According to r²SCAN, an interstitial Cu atom (Cu_{i}) in diamond (C) (in the lowest-energy configuration along its migration path) (remark: a rival form or path lies close; this method missed its lab check) has a lowest principal elastic dipole moment at charge 0 (positive sign: defect expands the lattice) of 21.6 eV, a middle principal value of the elastic dipole tensor Pij at q = 0 (positive = expands the crystal) of 27.0 eV and a highest principal component of the elastic dipole tensor, P_max (charge state 0, positive for expansion of the host) of 93.5 eV. At the r²SCAN level, a substitutional Ta atom (Ta_{Ti}) in alpha-Ti (P6_3/mmc, #194) (remark: the same calculation in PBEsol missed its lab check) shows a minimum principal component of the elastic dipole tensor (positive = expansive) of 0.3 eV, an intermediate eigenvalue of the elastic dipole tensor (positive for lattice expansion) of 0.3 eV and a largest eigenvalue of the defect force-dipole tensor (positive when the defect expands the lattice) of 1.6 eV. According to HSE06, interstitial O next to Si incorporated on the In sublattice (O_{i}–Si_{In}) in bixbyite In2O3 (lowest-energy structure taken separately for each charge) (remark: the supercell may bias an open shell's anisotropy; not checked against measurements) has a lowest principal value of the defect elastic dipole, q = +2, Fermi energy at the valence-band maximum (expansion positive) of -9.5 eV, a middle principal elastic dipole moment at charge +2, Fermi level at VBM (sign convention: positive expands the crystal) of -3.0 eV and a largest elastic dipole eigenvalue at charge +2, Fermi energy at the valence-band maximum (positive if the lattice expands) of 5.0 eV. At the HSE06 level, an interstitial Ge atom (Ge_{i}) in diamond cubic Si (Fd-3m, #227) (in the lowest-energy configuration along its migration path) (remark: a rival form or path lies close; the same calculation in r2SCAN missed its lab check) shows a lowest principal elastic dipole moment at charge 0 (positive sign: defect expands the lattice) of 4.7 eV, a middle principal value of the elastic dipole tensor Pij at q = 0 (positive = expands the crystal) of 7.3 eV and a highest principal component of the elastic dipole tensor, P_max (charge state 0, positive for expansion of the host) of 16.1 eV. At the HSE06 level, an interstitial H atom next to Al incorporated on the Mg sublattice (H_{i}–Al_{Mg}) in rocksalt MgO (lowest-energy structure taken separately for each charge) (remark: not checked against measurements) shows a lowest principal elastic dipole moment at charge 0 (positive sign: defect expands the lattice) of 4.0 eV, a middle principal value of the elastic dipole tensor Pij at q = 0 (positive = expands the crystal) of 5.6 eV and a highest principal component of the elastic dipole tensor, P_max (charge state 0, positive for expansion of the host) of 11.6 eV. According to r²SCAN, Mg on Mo's site next to a vacancy of Mo in Mo (Im-3m) (in the lowest form on its migration path) (remark: a rival form or path lies close; the same calculation in PBEsol missed its lab check) has a minimum principal component of the elastic dipole tensor (positive = expansive) of -9.6 eV, an intermediate eigenvalue of the elastic dipole tensor (positive for lattice expansion) of -5.7 eV and a largest eigenvalue of the defect force-dipole tensor (positive when the defect expands the lattice) of -5.7 eV. According to DD-r2SCAN, an interstitial C atom (C_{i}) in zincblende Si0.5Ge0.5 (F-43m, #216) (alloy with ordered site occupancies, energetically preferred defect structure taken separately for each charge) (remark: not checked against measurements) has a lowest principal value of the defect elastic dipole, q = -1, Fermi energy at the valence-band maximum (expansion positive) of -5.7 eV, a middle principal elastic dipole moment at charge -1, Fermi level at VBM (sign convention: positive expands the crystal) of 4.1 eV and a largest elastic dipole eigenvalue at charge -1, Fermi energy at the valence-band maximum (positive if the lattice expands) of 15.9 eV. According to HSE06, O on N's site next to O on N's site in wurtzite AlN (P63mc) (in its lowest form at each charge) (remark: the pair may not be bound; not checked against measurements) has a lowest principal value of the defect elastic dipole, q = +2, Fermi energy at the valence-band maximum (expansion positive) of -7.9 eV, a middle principal elastic dipole moment at charge +2, Fermi level at VBM (sign convention: positive expands the crystal) of -7.3 eV and a largest elastic dipole eigenvalue at charge +2, Fermi energy at the valence-band maximum (positive if the lattice expands) of 9.0 eV.